{"compound": "Fe₂CrO₄ (chromium ferrite)", "space_group": "Imma, orthorhombic", "method": "DFT (r2SCAN)", "total magnetic moment per atom [μB/atom]": 0.41, "experiment": "Fe2CrO4 (spinel, Fd-3m): saturation moment per atom = 0.343 μB"}